- Zn adatom at a close-packed V(110) step: PBEsol (remark: the same calculation in r2SCAN+rVV10 missed its lab check on barriers) diffusion barrier for hops on the terrace above the step 0.094 eV, hop barrier for an adatom attached at the step's foot, moving along the step 0.190 eV, step-descent barrier by hopping, from the upper step edge 0.513 eV, additional step-edge barrier for hopping down, taken as descent saddle energy minus terrace saddle energy 0.524 eV, exchange barrier for interlayer transport down the step, measured from the upper-edge site 0.473 eV, Schwoebel barrier for exchange at the step edge (descent saddle less terrace saddle) 0.484 eV
- isolated Mg adatom at the B-type step (triangular microfacet) on Rh(111): r2SCAN+rVV10 (remark: this method missed its lab check on barriers; the slab's magnetism may be an artefact) diffusion barrier for hops on the terrace above the step 0.093 eV, hop barrier for an adatom attached at the step's foot, moving along the step 0.243 eV, step-descent barrier by hopping, from the upper step edge 0.620 eV, additional step-edge barrier for hopping down, taken as descent saddle energy minus terrace saddle energy 0.610 eV, exchange barrier for interlayer transport down the step, measured from the upper-edge site 0.672 eV, Schwoebel barrier for exchange at the step edge (descent saddle less terrace saddle) 0.662 eV
- a single Co adatom at a close-packed step of Ag(100): PBEsol (remark: the same calculation in r2SCAN+rVV10 missed its lab check on barriers) diffusion barrier for hops on the terrace above the step 0.784 eV, hop barrier for an adatom attached at the step's foot, moving along the step 0.503 eV, step-descent barrier by hopping, from the upper step edge 1.032 eV, additional step-edge barrier for hopping down, taken as descent saddle energy minus terrace saddle energy 0.297 eV, exchange barrier for interlayer transport down the step, measured from the upper-edge site 0.320 eV, Schwoebel barrier for exchange at the step edge (descent saddle less terrace saddle) -0.415 eV
- lone W adatom at a square-microfaceted A step on Os(0001): PBEsol (remark: the same calculation in r2SCAN+rVV10 missed its lab check on barriers) diffusion barrier for hops on the terrace above the step 0.747 eV, hop barrier for an adatom attached at the step's foot, moving along the step 1.573 eV, step-descent barrier by hopping, from the upper step edge 1.435 eV, additional step-edge barrier for hopping down, taken as descent saddle energy minus terrace saddle energy 0.668 eV, exchange barrier for interlayer transport down the step, measured from the upper-edge site 1.028 eV, Schwoebel barrier for exchange at the step edge (descent saddle less terrace saddle) 0.261 eV
- single Al adatom at an W-substituted A-type step of Al(111), with every second edge atom replaced by W: RPBE (remark: the same calculation in r2SCAN+rVV10 missed its lab check on barriers; the adatom is metastable, as it's lower once it enters or rearranges the surface; the added element's arrangement is assumed) diffusion barrier for hops on the terrace above the step 0.213 eV, Schwoebel barrier for exchange at the step edge (descent saddle less terrace saddle) -0.082 eV
- lone In adatom at a square-microfaceted A step on Ir(111): RPBE (remark: the same calculation in r2SCAN+rVV10 missed its lab check on barriers) diffusion barrier for hops on the terrace above the step 0.040 eV, hop barrier for an adatom attached at the step's foot, moving along the step 0.421 eV, step-descent barrier by hopping, from the upper step edge 0.000 eV, additional step-edge barrier for hopping down, taken as descent saddle energy minus terrace saddle energy -0.022 eV
- lone Ag adatom at a square-microfaceted A step on Ru(0001): PBEsol (remark: the same calculation in r2SCAN+rVV10 missed its lab check on barriers) diffusion barrier for hops on the terrace above the step 0.080 eV, hop barrier for an adatom attached at the step's foot, moving along the step 0.325 eV, step-descent barrier by hopping, from the upper step edge 0.406 eV, additional step-edge barrier for hopping down, taken as descent saddle energy minus terrace saddle energy 0.348 eV
- isolated Ti adatom at the B-type step (triangular microfacet) on Au(111): r2SCAN+rVV10 (remark: this method missed its lab check on barriers; a lower site may have been missed; the adatom is metastable, as it's lower once it enters or rearranges the surface) diffusion barrier for hops on the terrace above the step 0.143 eV, hop barrier for an adatom attached at the step's foot, moving along the step 0.370 eV, step-descent barrier by hopping, from the upper step edge 0.501 eV, additional step-edge barrier for hopping down, taken as descent saddle energy minus terrace saddle energy 0.357 eV